{"compound": "amorphous Al2O3 film with Mo(110) top and bottom electrodes and 6.2 × 10¹⁴ cm⁻² of extra oxygen", "system": "O atom (bonded to 4 Al at 1.82 to 2.14 Å; 4.4 Å into the amorphous Al2O3 from the electrode's outer plane) in a stack", "method": "r2SCAN ΔSCF", "remark": "atoms' shifts narrowly missed their lab check; one small model of the interface; the stack has a lower, rebuilt form; the shift's zero is unsure by a few tenths of an eV", "core-level O 1s binding-energy shift (relative to the mean line 3 to 5.5 Å from the metal in the amorphous Al2O3) [eV]": 1.18}
{"compound": "amorphous InGaZnO4 of low density (5.24 g/cm³)", "system": "O atom (neighbours Ga at 1.94 Å (which has 3 O), Zn at 1.95 Å (4 O), In at 2.04 Å (5 O); 2.61 Å from the defect) at an O vacancy holding one H (charge -1; as H on metal; the missing O was bonded to 2 Ga and 1 Zn; nearest metals Ga at 1.4 Å, Ga at 1.4 Å, Zn at 1.9 Å, Ga at 3.8 Å and In at 3.8 Å)", "method": "r2SCAN ΔSCF", "remark": "not checked against measurements; a learned potential made the glass; metals trap two of the electrons, and in HSE06 such forms are almost never as stable as charge +1; without the cell's charged background, about 0.2 eV higher per unit of positive charge", "core-level O 1s binding-energy shift (relative to its element's mean in the defect-free film) [eV]": -0.46}